formula & case & functional & remark & log10 of the uptake rate on W(110) over that on SiO2 (150 °C) & log10 of the uptake rate on W(110) over that on SiO2 (250 °C) \\
\hline
pair of bare W(110) and, as its reference, amorphous SiO$_{2}$ with 4.1 OH/nm² & initial uptake of HfI4 after the inhibitor bis(dimethylamino)dimethylsilane (100 Pa; a layer with a one-molecule gap in each cell wherever it stays), p$_{precursor}$ = 10 Pa & transition-state theory on rev-vdW-DF2//r2SCAN+rVV10 (no better than guessing on published processes) & this method missed its lab check on sticking probabilities; first steps on ideal surfaces, not a film's selectivity; one patch of a glass that a learned potential made; the reference surface relaxed to a lower form; the slab has a lower form; this approach missed its lab check on selectivity; uptake on SiO2 may be too high; uptake on W(110) may be too high & 4.4 & 4.6 \\